Calculated properties

formula, space group, case, method, result
orthorhombic niobium titanium carbide NbTi3C4, "Pmmm, No. 47", "(001) biaxial strain, ε = -1.2%", GGA-PBEsol, longest Ti bond length in the first coordination shell 2.180 Å; perpendicular strain ε_⊥ along the (001) normal 0.704 %
orthorhombic zirconium titanium oxide ZrTiO4, "Cmmm, No. 65", "(100) biaxial strain, ε = +1.6%", GGA-PBEsol, longest Ti bond length in the first coordination shell 2.023 Å; perpendicular strain ε_⊥ along the (100) normal -0.764 %
monoclinic TiSiO4, "P2, No. 3", "(001) biaxial strain, ε = +2.4%", GGA-PBE, longest Ti bond length in the first coordination shell 1.842 Å; perpendicular strain ε_⊥ along the (001) normal -1.843 %
orthorhombic titanium oxide TiO2, "Pnma, No. 62", "(001) biaxial strain, ε = +3%", GGA-PBE, longest Ti bond length in the first coordination shell 1.988 Å; perpendicular strain ε_⊥ along the (001) normal -4.755 %
orthorhombic Ti-Ga-Al compound Ti2GaAl, "Pmm2, No. 25", uniaxial strain ε = -1.5% along [100], DFT-LDA, longest Ti bond length in the first coordination shell 2.803 Å; mean strain normal to the load axis 0.400 %
monoclinic zirconium titanium selenide ZrTiSe4, "P2/m, No. 10", "(100) biaxial strain, ε = -1.5%", r2SCAN+D3(BJ), longest Ti bond length in the first coordination shell 2.566 Å; perpendicular strain ε_⊥ along the (100) normal 0.794 %
monoclinic TiSiP2I2, "Pm, No. 6", P = 0.5 GPa, r2SCAN+D3(BJ), longest Ti bond length in the first coordination shell 2.915 Å; volumetric change -2.854 %
orthorhombic hafnium zirconium titanium oxide HfZrTi2O8, "C222, No. 21", -, GGA-PBEsol, longest Ti bond length in the first coordination shell 1.976 Å
ZrTi3Si8, Amm2, -0.8% uniaxial strain along [010], r2SCAN meta-GGA, longest Ti bond length in the first coordination shell 2.954 Å; mean strain normal to the load axis 0.219 %
monoclinic titanium vanadium oxide TiVO4, "Cm, No. 8", uniaxial strain ε = +1% along [010], GGA-PBE, longest Ti bond length in the first coordination shell 2.157 Å; mean strain normal to the load axis -0.282 %
orthorhombic titanium silicide TiSi, "Cmmm, No. 65", uniaxial strain ε = -3% along [001], GGA-PBEsol, longest Ti bond length in the first coordination shell 2.770 Å; mean strain normal to the load axis 1.114 %
orthorhombic hafnium titanium oxide HfTi3O8, "Pmmm, No. 47", uniaxial strain ε = +1.6% along [010], r2SCAN meta-GGA, longest Ti bond length in the first coordination shell 2.044 Å; mean strain normal to the load axis -0.224 %
Ti3PtSi4, P21/m, -1.2% uniaxial strain along [100], GGA-PBE, longest Ti bond length in the first coordination shell 2.864 Å; mean strain normal to the load axis 0.436 %
HfTiSi2, Pmn21, -2.25% biaxial strain in the (001) plane, GGA-PBE, longest Ti bond length in the first coordination shell 2.790 Å; perpendicular strain ε_⊥ along the (001) normal 1.236 %
monoclinic hafnium zirconium titanium nitride Hf3ZrTi2N6, "Pm, No. 6", "(001) biaxial strain, ε = +1.5%", GGA-PBE, longest Ti bond length in the first coordination shell 2.291 Å; perpendicular strain ε_⊥ along the (001) normal -1.171 %
Hf2TiO6, Immm, at 4 GPa, GGA-PBEsol, longest Ti bond length in the first coordination shell 2.116 Å; volumetric change -1.465 %
monoclinic Ti-Ta-Al compound TiTaAl6, "C2/m, No. 12", "(001) biaxial strain, ε = -1%", GGA-PBEsol, longest Ti bond length in the first coordination shell 2.871 Å; perpendicular strain ε_⊥ along the (001) normal 0.610 %
orthorhombic titanium ruthenium iridium oxide Ti2RuIrO8, "Cmm2, No. 35", uniaxial strain ε = -3% along [010], GGA-PBE, longest Ti bond length in the first coordination shell 2.072 Å; mean strain normal to the load axis 0.844 %
monoclinic zirconium titanium tin telluride ZrTiSn2Te8, "P2/m, No. 10", "(100) biaxial strain, ε = +0.8%", PBE+D3(BJ), longest Ti bond length in the first coordination shell 2.785 Å; perpendicular strain ε_⊥ along the (100) normal -0.550 %
orthorhombic titanium iridium oxide TiIr3O8, "Cmmm, No. 65", uniaxial strain ε = -1% along [001], GGA-PBEsol, longest Ti bond length in the first coordination shell 1.962 Å; mean strain normal to the load axis 0.406 %
orthorhombic lead tin titanium sulfide Pb2SnTiS6, "Amm2, No. 38", -, GGA-PBEsol, longest Ti bond length in the first coordination shell 2.330 Å
monoclinic Ti4CN3, "C2/m, No. 12", uniaxial strain ε = +1.6% along [100], GGA-PBEsol, longest Ti bond length in the first coordination shell 2.139 Å; mean strain normal to the load axis -0.361 %
orthorhombic Ti-Nb-Mo compound TiNbMo2, "Imm2, No. 44", uniaxial strain ε = +0.8% along [100], r2SCAN meta-GGA, longest Ti bond length in the first coordination shell 3.213 Å; mean strain normal to the load axis -0.254 %
monoclinic titanium tungsten oxide TiWO5, "Pm, No. 6", "(001) biaxial strain, ε = +2%", r2SCAN meta-GGA, longest Ti bond length in the first coordination shell 2.175 Å; perpendicular strain ε_⊥ along the (001) normal -1.188 %